First-principles data

HfO$_4$Zr [P-1], Al interstitial defect, atomically ordered alloy; DD-RSH-CAM; d$_{min}$(Al–O), q = 0: 1.83 Å; d$_{min}$(Al–O), q = -1: 1.91 Å
Aurivillius-phase SrBi2Ta2O9 [Cmc21], Al on Sr's site; DFT (r2SCAN); d$_{min}$(Al–O), q = +1: 1.85 Å; off-centre displacement of the Al atom at charge +1: 1.20 Å